Simulation summary

Within r²SCAN, trigonal CaSn2SrZn2 (P3m1, No. 156) (remark: doubtful: it relaxed to a cell whose proportions differ from the given one's by over 8%; without LO-TO splitting) is found to have a highest zone-center phonon frequency of 199 cm-1.
Within PET-OMAD-S+D3(BJ) (machine-learned potential), monoclinic Ga3S2Se (Cm, No. 8) (remark: without LO-TO splitting) is found to have a highest zone-center phonon frequency of 354 cm-1.
Within PET-OMat-S (machine-learned potential), tetragonal CaHf2Ir2 (I4/mmm, No. 139) (remark: without LO-TO splitting) is found to have a highest zone-center phonon frequency of 196 cm-1.
Within rVV10, TiSnS3Se (Pm) (remark: without LO-TO splitting) is found to have a highest zone-center phonon frequency of 363 cm-1.
Within PBEsol, CsK2Au2 (Cmc21) (remark: without LO-TO splitting) is found to have a highest zone-center phonon frequency of 134 cm-1.
Within PBEsol, tetragonal HfZn8 (I4/mmm, No. 139) (remark: without LO-TO splitting) is found to have a highest zone-center phonon frequency of 194 cm-1.
Within rVV10, rhombohedral AsCaClZn (R-3m, No. 166) (remark: without LO-TO splitting) is found to have a highest zone-center phonon frequency of 260 cm-1.
tetragonal AgPd5Zn4 (P4/mmm, No. 123) was studied in PBEsol (remark: without LO-TO splitting), where its highest zone-center phonon frequency equals 221 cm-1.
Within PBEsol, Nb4Mo3Cr (P4/mmm) (remark: without LO-TO splitting) is found to have a highest zone-center phonon frequency of 277 cm-1.
hexagonal Al3As2P (P63mc, No. 186) was studied in MACE-MPA-0 (machine-learned potential) (remark: without LO-TO splitting), where its highest zone-center phonon frequency equals 395 cm-1.
Within SevenNet-l3i5 (machine-learned potential), monoclinic AuCu2NiSn2 (C2/m, No. 12) (remark: without LO-TO splitting) is found to have a highest zone-center phonon frequency of 198 cm-1.
orthorhombic Co3Fe2Mn2 (Imm2, No. 44) was studied in MACE-MPA-0 (machine-learned potential) (remark: without LO-TO splitting), where its highest zone-center phonon frequency equals 202 cm-1.
YPdAs (Pnma) was studied in PBEsol (remark: without LO-TO splitting), where its highest zone-center phonon frequency equals 225 cm-1.
Within SevenNet-0 (machine-learned potential), YFeF6 (C2/m) (remark: without LO-TO splitting) is found to have a highest zone-center phonon frequency of 535 cm-1.
tetragonal AlAu2Ti5 (I4/mmm, No. 139) was studied in EAM (force field) (remark: without LO-TO splitting), where its highest zone-center phonon frequency equals 266 cm-1.
hexagonal HLuTe (P-6m2, No. 187) was studied in PBEsol (remark: without LO-TO splitting), where its highest zone-center phonon frequency equals 920 cm-1.
Within PBEsol, orthorhombic CaYZn4 (Immm, No. 71) (remark: without LO-TO splitting) is found to have a highest zone-center phonon frequency of 213 cm-1.
Y4AuAl3 (P4/mmm) was studied in PBEsol (remark: without LO-TO splitting), where its highest zone-center phonon frequency equals 236 cm-1.
Within SevenNet-l3i5 (machine-learned potential), tetragonal Sc2ZnZr (P4/mmm, No. 123) (remark: without LO-TO splitting) is found to have a highest zone-center phonon frequency of 170 cm-1.
tetragonal Ni2Ta3 (I4/mmm, No. 139) was studied in PBEsol (remark: without LO-TO splitting), where its highest zone-center phonon frequency equals 221 cm-1.
LiScAuAl (F-43m) was studied in PET-OMat-S (machine-learned potential) (remark: without LO-TO splitting), where its highest zone-center phonon frequency equals 363 cm-1.
Within SevenNet-0 (machine-learned potential), Nb5Ir4Pd (P4/mmm) (remark: without LO-TO splitting) is found to have a highest zone-center phonon frequency of 180 cm-1.
tetragonal Ni2Si2Sr (I4/mmm, No. 139) was studied in MACE-MPA-0 (machine-learned potential) (remark: without LO-TO splitting), where its highest zone-center phonon frequency equals 290 cm-1.
Within MACE-MPA-0 (machine-learned potential), rhombohedral Al7Cu2Hf3 (R-3m, No. 166) (remark: without LO-TO splitting) is found to have a highest zone-center phonon frequency of 459 cm-1.
Within MEAM (force field), tetragonal FeNb2 (I4/mcm, No. 140) (remark: without LO-TO splitting) is found to have a highest zone-center phonon frequency of 249 cm-1.
Within rVV10, Ta2Te3 (P21/m) (remark: without LO-TO splitting) is found to have a highest zone-center phonon frequency of 210 cm-1.
orthorhombic RuV11 (Immm, No. 71) was studied in PET-MAD-S 1.6 (machine-learned potential) (remark: without LO-TO splitting), where its highest zone-center phonon frequency equals 266 cm-1.
Within PBEsol, monoclinic As4BGa2In (Cm, No. 8) (remark: without LO-TO splitting) is found to have a highest zone-center phonon frequency of 599 cm-1.
monoclinic Pb4Se4SnTe (Cm, No. 8) was studied in PET-OMat-S (machine-learned potential) (remark: without LO-TO splitting), where its highest zone-center phonon frequency equals 150 cm-1.
Within r²SCAN, tetragonal Au5GeZn4 (P4/mmm, No. 123) (remark: without LO-TO splitting) is found to have a highest zone-center phonon frequency of 159 cm-1.
Within rVV10, monoclinic SbScSe2Te (Cm, No. 8) (remark: without LO-TO splitting) is found to have a highest zone-center phonon frequency of 239 cm-1.
Within PBEsol, tetragonal InSn3 (I4/mmm, No. 139) (remark: without LO-TO splitting) is found to have a highest zone-center phonon frequency of 110 cm-1.